Calculated properties

r2SCAN+rVV10 gives a surface Ru atom (bonded to H and 9 Ru; 1.2 Å below the adsorbate-free surface's top heavy atom) beside intact adsorbed trimethyl(pyrrolidino)silane on (2×2)-O_hcp/Ru(0001) at θ_O = 0.25 (0.99 nm⁻² coverage) an interatomic distance between bonded Ru and H atoms of 1.94 Å, a minimum bond distance r_min(Ru–Ru) of 2.57 Å and a maximum bond distance r_max(Ru–Ru) of 2.72 Å.